Calculations on ZrO2 (polar orthorhombic, No. 29) doped with Y and Nb on 3.12% and 3.12% of the cation sites respectively (zero stress, single Zr30YNbO64 SQS, single domain, axis 1 ∥ long axis, axis 3 ∥ P (fluorite reference)) with r2SCAN+rVV10 yield a clamped-ion contribution to the piezoelectric constant e33 of 0.66 C/m2, an e33^int of -2.36 C/m2 and an elastic constant C33 without internal-strain relaxation of 421 GPa.